Calculated properties

Q: What does r2SCAN+rVV10 give for an orthorhombic SrHfO₃ (010)/tetragonal BaTiO₃ (100) junction?
A: The separation work is 3.10 J/m², the d_min (film–substrate) is 1.92 angstrom and the interface dipole is -2.83 eV.

Q: What does r2SCAN+rVV10 give for a CsCl-type TmTl (110)/bcc Li (110) junction?
A: The separation work is 1.39 J/m², the d_min (film–substrate) is 2.75 angstrom and the Φ(TmTl) − Φ(Li) is 0.610 eV.

Task: estimate the r2SCAN+rVV10 result for a cubic LiBr (110)/tetragonal SnO₂ (110) junction.
Answer: separation work 0.888 J/m², d_min (film–substrate) 1.83 angstrom and interface dipole -0.985 eV

Task: estimate the r2SCAN+rVV10 result for a hexagonal Ru (0001)/tetragonal Mn₂Au (110) junction.
Answer: separation work 4.42 J/m², d_min (film–substrate) 2.67 angstrom and Φ(Ru) − Φ(Mn₂Au) 0.338 eV

Q: What does r2SCAN+rVV10 give for a CsCl-type NdCd (110)/trigonal Si₃N₄ (101̄0) junction?
A: The d_min (film–substrate) is 2.24 angstrom and the interface dipole is -1.04 eV.

Q: What does r2SCAN with HSE06 band edges give for the a-ZrO₂–Nb₃Zr interface (remark: a learned potential made the glass; doubtful)?
A: The Schottky barrier Φp is 4.14 eV.

Q: What does r2SCAN+rVV10 with HSE06 band edges give for the 2D heterostructure TeO₂/SnSe₂?
A: The CBO (TeO₂ relative to SnSe₂) is 2.08 eV.

Task: estimate the r2SCAN+rVV10 result for the Cd (101̄0)/MoSSe monolayer (Se side down) contact.
Answer: vacuum level shift on adding the 2D layer 0.857 eV

Q: What does r2SCAN give for CsCl-type RhGa?
A: The shear modulus is 77 GPa and the Young's modulus (Y) is 206 GPa.

Task: estimate the r2SCAN+rVV10 result for a hexagonal Ti₂InN (101̄0)/trigonal Te (101̄0) junction (remark: this method failed a lab check: work of separation).
Answer: separation work 1.09 J/m²

Q: What does r2SCAN give for tetragonal MgHgSe₂ [I4̄2d, #122]?
A: The high-frequency dielectric constant ε∞ (r2SCAN) is 6.52.

Q: What does r2SCAN+rVV10 give for Fm-3m Pt(111) on P6/mmm MgB2(0001)?
A: The d_min (film–substrate) is 2.49 angstrom.

Task: estimate the r2SCAN+rVV10 with HSE06 band edges result for perovskite KTaO₃ (100) covered by tetragonal BiOCl (001).
Answer: VBO (BiOCl relative to KTaO₃) -2.51 eV and CBO (BiOCl relative to KTaO₃) -2.57 eV

Task: estimate the r2SCAN result for tetragonal LaGa₂Al₂ [I4/mmm, #139].
Answer: mean atomic volume 20.3 A^3/atom

Task: estimate the r2SCAN+rVV10 with HSE06 band edges result for hexagonal CaIn₂P₂ (0001) covered by cubic CsBr (110).
Answer: VBO (CsBr relative to CaIn₂P₂) -3.95 eV and CBO (CsBr relative to CaIn₂P₂) 0.471 eV

Q: What does r2SCAN+rVV10 give for a hexagonal Sr (101̄1)/tetragonal Ba₂CaWO₆ (001) junction (remark: this method failed a lab check: work of separation)?
A: The separation work is 1.72 J/m².

Task: estimate the r2SCAN+rVV10 with HSE06 band edges result for a fcc Co (100) contact on orthorhombic Cs₂P₃ (001) (remark: this method failed a lab check: a barrier's change between two metals on one substrate).
Answer: Schottky barrier Φn 1.32 eV and Schottky barrier Φp 0.0651 eV

Q: What does r2SCAN+rVV10 give for a hexagonal Co (0001)/hexagonal InN (0001)A junction?
A: The d_min (film–substrate) is 1.83 angstrom and the interface dipole is 0.298 eV.

Q: What does r2SCAN+rVV10 give for a monoclinic MoO₂ (101̄)/hexagonal CaP (101̄0) junction?
A: The d_min (film–substrate) is 2.18 angstrom and the interface dipole is 1.92 eV.

Task: estimate the r2SCAN+rVV10 with HSE06 band edges result for cubic AlP (110) covered by trigonal Si₃N₄ (101̄0).
Answer: VBO (Si₃N₄ relative to AlP) -0.557 eV and CBO (Si₃N₄ relative to AlP) 3.32 eV

Task: estimate the r2SCAN+rVV10 result for a face-centered cubic Ag (111)/rhombohedral AlF₃ (011̄2) junction.
Answer: d_min (film–substrate) 2.56 angstrom and interface dipole -0.127 eV

Q: What does r2SCAN+rVV10 give for an orthorhombic RuP₂ (101)/orthorhombic Pb₂OClF (010) junction?
A: The separation work is 0.672 J/m², the d_min (film–substrate) is 2.50 angstrom and the interface dipole is 0.109 eV.

Task: estimate the r2SCAN+rVV10 result for a hexagonal WSe₂ (0001)/rhombohedral BaSiF₆ (112̄0) junction.
Answer: separation work 0.268 J/m², d_min (film–substrate) 3.05 angstrom and interface dipole 0.0613 eV

Q: What does r2SCAN+rVV10 with HSE06 band edges give for P-6m2 WN(0001) on I-42d CuAlSe2(103) (remark: this method failed a lab check: a barrier's change between two metals on one substrate)?
A: The Schottky barrier Φn is 1.55 eV and the Schottky barrier Φp is 0.757 eV.